Computed values

At the DFT (r2SCAN) level, Mg2Pd3Al2 intermetallic (space group R-3m) shows a ΔE_f of -0.72 eV atom⁻¹.